Computed values

phosphosilicate glass with one P to eight Si (modelled as Si32P4O74), one Ar atom, at one cell's bottleneck, in a ring of 8 Si, 2 P and 10 O atoms, centred 2.11 Å from the nearest atom of the undisturbed glass, closest contact Ar to O 2.81 Å, at the transition state / r2SCAN+rVV10 (remark: the glass is a bond-switching model) / argon partial charge from Bader analysis 0.00 e / largest shift in position of a host atom 1.10 Å / ΔE$_{strain}$ of the amorphous host 0.71 eV
Nb$_2$O$_5$ (amorphous), one Ar atom, at the transition state in the bottleneck of one simulation cell, within a ring of 7 Nb and 7 O, centered 1.84 Å from the nearest atom of the unperturbed glass, shortest contact Ar···O 2.46 Å / r2SCAN+rVV10 (remark: a learned potential made the glass; bonds of the glass change) / argon partial charge from Bader analysis 0.02 e / largest shift in position of a host atom 0.75 Å / ΔE$_{strain}$ of the amorphous host 1.53 eV
a-C:H (36 at.% H, C$_{96}$H$_{54}$), one Ar atom, static, min.-energy site, 1 cell, d(center–nearest atom) = 2.4 Å in pristine glass, min. contact d(Ar···H) = 2.55 Å / r2SCAN+rVV10 (remark: the glass is a bond-switching model) / argon partial charge from Bader analysis -0.02 e / largest shift in position of a host atom 0.20 Å / ΔE$_{strain}$ of the amorphous host 0.04 eV
amorphous Si$_{40}$O$_{40}$N$_{18}$C$_{10}$H$_{14}$ cell representing SiOCN with 11 at.% H, one Ar atom, at one cell's bottleneck, in a ring of 9 Si, 2 C, 4 N and 3 O atoms, centred 1.92 Å from the nearest atom of the undisturbed glass, closest contact Ar to H 2.41 Å, at the transition state / r2SCAN+rVV10 (remark: the glass is a bond-switching model) / argon partial charge from Bader analysis -0.02 e / largest shift in position of a host atom 1.29 Å / ΔE$_{strain}$ of the amorphous host 0.49 eV
Si$_4$O$_5$N$_2$ (amorphous), one Ar atom, static, min.-energy site, 1 cell, d(center–nearest atom) = 2.66 Å in pristine glass, min. contact d(Ar···O) = 2.81 Å / r2SCAN+rVV10 (remark: a learned potential made the glass) / argon partial charge from Bader analysis 0.00 e / largest shift in position of a host atom 0.16 Å / ΔE$_{strain}$ of the amorphous host 0.05 eV
Ta$_2$O$_5$ (amorphous), one Ar atom, static, min.-energy site, 1 cell, d(center–nearest atom) = 3.22 Å in pristine glass, min. contact d(Ar···O) = 3.23 Å / r2SCAN+rVV10 (remark: a learned potential made the glass) / argon partial charge from Bader analysis 0.00 e / largest shift in position of a host atom 0.03 Å / ΔE$_{strain}$ of the amorphous host 0.00 eV
amorphous sp²-bonded BN, one Ar atom, at one cell's lowest site, centred 3.17 Å from the nearest atom of the undisturbed glass, closest contact Ar to B 3.17 Å, at rest / r2SCAN+rVV10 (remark: the glass is a bond-switching model) / argon partial charge from Bader analysis -0.01 e / largest shift in position of a host atom 0.01 Å / ΔE$_{strain}$ of the amorphous host 0.00 eV
borosilicate glass with four B to 15 Si (modelled as Si30B8O72), one Ar atom, at one cell's lowest site, centred 3.22 Å from the nearest atom of the undisturbed glass, closest contact Ar to O 3.27 Å, at rest / r2SCAN+rVV10 (remark: the glass is a bond-switching model) / argon partial charge from Bader analysis 0.00 e / largest shift in position of a host atom 0.07 Å / ΔE$_{strain}$ of the amorphous host 0.00 eV
porous low-k organosilicate glass (SiCOH) with two methyl groups per three Si atoms (simulated as Si$_{27}$C$_{18}$O$_{45}$H$_{54}$), one Ar atom, TS geometry at one supercell's bottleneck, centred 3.16 Å from the nearest atom of the empty host, with a closest Ar–H contact of 3.19 Å / r2SCAN+rVV10 (remark: the glass is a bond-switching model; the top is approximate, as no saddle converged) / argon partial charge from Bader analysis 0.00 e / largest shift in position of a host atom 0.08 Å / ΔE$_{strain}$ of the amorphous host 0.00 eV
GeS$_2$ (amorphous), one Ar atom, static, min.-energy site, 1 cell, d(center–nearest atom) = 3.25 Å in pristine glass, min. contact d(Ar···Ge) = 3.40 Å / r2SCAN+rVV10 (remark: a learned potential made the glass) / argon partial charge from Bader analysis -0.02 e / largest shift in position of a host atom 0.17 Å / ΔE$_{strain}$ of the amorphous host 0.02 eV
amorphous SiO2 of ordinary density, built by bond switching, one Ar atom, at one cell's lowest site, centred 3.22 Å from the nearest atom of the undisturbed glass, closest contact Ar to O 3.24 Å, at rest / r2SCAN+rVV10 (remark: the glass is a bond-switching model) / argon partial charge from Bader analysis 0.00 e / largest shift in position of a host atom 0.02 Å / ΔE$_{strain}$ of the amorphous host 0.00 eV
Cu (Fm-3m), Ar migration by the interstitial mechanism, at rest Ar takes a site of Cu and pushes that atom out, at the highest saddle for diffusion in three dimensions, Ar next to 7 Cu / DFT (r2SCAN) / net Bader charge of argon -0.18 e / volume of the Ar atom's Bader basin 13.2 Å3